First-principles data

Hf₆ZrC₃N₄ (C2/m, no. 12), neutral Vac_C (site 2 of 2), 42-atom simulation cell by r2SCAN+SOC -> density of electronic states g(E) within roughly 0.4 eV on either side of the Fermi level 0.231 states/eV per atom
ScInGaCrO6 (R3) by LDA+U -> net spin moment 0.30 μB per atom
Pb₄Sn₄Se₃Te₅ (Cm, no. 8), neutral Vac_Pb (site 1 of 3), 32 atoms per supercell, pure elements as reference by HSE06 -> formation energy 1.50 eV
scandium indium nitride (Sc₅InN₆) (Pmmm, no. 47) by HSE06 -> theoretical maximum bandgap in the neighbourhood of the Fermi energy 1.491 eV, theoretical electronic gap between occupied and empty levels 1.491 eV
intermetallic Sc₅Ir₄Pd (P4/mmm, no. 123), (1 1 0) surface, thickness t = 6.7 Å by r2SCAN -> work function φ 4.14 eV
Sr2GeTe4 (Ama2) by HSE06 -> theoretical maximum bandgap in the neighbourhood of the Fermi energy 1.333 eV, theoretical electronic gap between occupied and empty levels 1.333 eV
Zr₃S₅Te (P31m, no. 157), two-dimensional (2D) nanosheet, 1 ML by HSE06+D3 -> cleaving energy 0.21 J/m²
lithium copper manganese selenide (LiCu₃MnSe₄) (P-43m, no. 215) by PBEsol -> a-axis length 5.595 Å
TiNbMo6 (Amm2), neutral Mo vacancy (site 4 of 4), 32-atom cell, from the pure elements by HSE06 (remark: doubtful: it includes the strain energy of another functional's geometry) -> formation energy 3.72 eV
Sc2RuNi (P4/mmm), Cu substituting for Ni, 1 in 8 by r2SCAN+SOC -> density of electronic states g(E) within roughly 0.4 eV on either side of the Fermi level 0.431 states/eV per atom
lanthanum cobalt germanide (LaCoGe) (P4/nmm, no. 129), neutral Geᵢ, 24-atom simulation cell by PBEsol+DMFT -> largest paramagnetic-state d-shell local moment at long times 0.428 μB, maximum instantaneous local moment of a d shell 1.462 μB
Cr₃CN (Cmcm, no. 63), (1 1 0) surface, thickness t = 10.5 Å by PET-OMat-S (machine-learned potential) -> surface formation energy 2.52 J/m²
antiperovskite La₃InO by LDA -> density of electronic states g(E) within roughly 0.4 eV on either side of the Fermi level 0.735 states/eV per atom
MnCO3 (P2/c), (001) surface, 11.6 Å film by MS-B86bl (remark: not the ground state; doubtful: it includes the strain energy of another functional's geometry) -> surface formation energy 0.26 J/m²
Y₂C₂Se (P-1, no. 2), Ta_Y, 1/12 substitution by PBEsol -> density of electronic states g(E) within roughly 0.4 eV on either side of the Fermi level 0.301 states/eV per atom
CoGaGe (F-43m) by PET-OMat-S (machine-learned potential) -> Hill shear modulus 37.35 GPa, modulus of elasticity (Hill average) 100.9 GPa, elastic stiffness constant C11 155.9 GPa, elastic stiffness constant C12 91.36 GPa, elastic stiffness constant C44 41.16 GPa, Poisson's ratio νH in the Hill approximation 0.351
LaYO4 (Cm), (010) surface, 5.9 Å film by HISS -> theoretical band-gap energy 4.46 eV
HfTaS₂Se₂ (C2/m, no. 12), two-dimensional (2D) nanosheet, 1 ML by HISS -> theoretical band-gap energy 0.00 eV
CaBiBS₄ (P-1, no. 2) by r2SCAN+D3(BJ) -> a-axis length 6.142 Å, lattice parameter b 7.141 Å, cell parameter along the c axis 8.507 Å
copper manganese zirconium sulfide (Cu₂MnZrS₄) (Fmm2, no. 42), Zn_Cu, 1/8 substitution by HSE06 -> theoretical maximum bandgap in the neighbourhood of the Fermi energy 2.143 eV, theoretical electronic gap between occupied and empty levels 0.000 eV
SbH₄Br (P4/nmm, no. 129) by HSE06+D3 -> average volume per atom 15.3 Å³ per atom
intermetallic TiW₂ (I4/mmm, no. 139), (1 0 0) surface, thickness t = 11.0 Å by HSE06 (remark: doubtful: it includes the strain energy of another functional's geometry) -> surface formation energy 3.31 J/m²
tantalum tungsten rhenium selenide (TaW₂ReSe₈) (Pmm2, no. 25) by r2SCAN+D3(BJ) -> net spin moment 0.03 μB per atom
silver hafnium chloride (Ag₂HfCl₆) (P-31m, no. 162), two-dimensional (2D) nanosheet, 4 layers thick by r2SCAN+rVV10 -> theoretical lowest direct bandgap 3.042 eV